Calculated properties

Task: estimate the r2SCAN+rVV10 result for ScSbS3 (P21/m, #11).
Answer: mean phonon frequency (Sc) 203 cm-1, mean phonon frequency (Sb) 115 cm-1 and mean phonon frequency (S) 222 cm-1

Task: estimate the r2SCAN+rVV10 result for K3GeSe3 (C2/m, #12) (300 K).
Answer: lattice thermal conductivity within one 100 nm grain (a) 0.53 W/(m K), lattice thermal conductivity within one 100 nm grain (b) 0.45 W/(m K) and lattice thermal conductivity within one 100 nm grain (c) 0.50 W/(m K)

Task: estimate the r2SCAN+U and HSE06 result for BaVF6 (P-1, #2).
Answer: highest polar longitudinal frequency 716 cm-1

Task: estimate the r²SCAN result for YScWO6 (P-31c, #163).
Answer: static dielectric constant 28.2

Task: estimate the r2SCAN+SOC result for Bi4Te3Se3 (Cm) (remark: The undoped crystal's own electrons and holes change the coefficient by 10 μV/K or more up to 10¹⁸ per cm³ at 300 K, up to 10¹⁹ at 600 K and up to 10²⁰ at 900 K, and the second set's often at heavier doping and lower temperature too. Those values, of which some even have their sign reversed, hang on the gap, and on giving electrons and holes the same relaxation time. r2SCAN usually makes a gap too narrow. HSE06 gives these bands a gap of 0.21 eV).
Answer: undoped Seebeck coefficient (best conducting, 300 K) -23 μV/K, undoped Seebeck coefficient (best conducting, 600 K) -31 μV/K, undoped Seebeck coefficient (best conducting, 900 K) -38 μV/K, undoped Seebeck coefficient (second, 300 K) -43 μV/K, undoped Seebeck coefficient (second, 600 K) -52 μV/K and undoped Seebeck coefficient (second, 900 K) -57 μV/K

Q: What does HSE06+SOC give for hole-type charge carriers in Sc2SiO5 (I41/amd, #141)?
A: The Seebeck coefficient at 900 K (doping 1e+18 per cm³) is 843 μV/K, the Seebeck coefficient at 900 K (doping 1e+19 per cm³) is 645 μV/K, the Seebeck coefficient at 900 K (doping 1e+20 per cm³) is 447 μV/K and the Seebeck coefficient at 900 K (doping 1e+21 per cm³) is 251 μV/K.

Q: What does r²SCAN give for NiHf2S4 (Cm, #8) (600 K)?
A: The lattice thermal conductivity (a) is 3.4 W/(m K), the lattice thermal conductivity (b) is 5.0 W/(m K) and the lattice thermal conductivity (c) is 4.3 W/(m K).

Q: What does r2SCAN+rVV10 and r2SCAN give for GaAlTe3 (Cc, #9) (remark: signs depend on the cell's orientation)?
A: The piezoelectric stress coefficient (e31) is 0.05 C/m², the piezoelectric stress coefficient (e32) is 0.09 C/m², the piezoelectric stress coefficient (e33) is 0.03 C/m² and the piezoelectric stress coefficient (e35) is -0.01 C/m².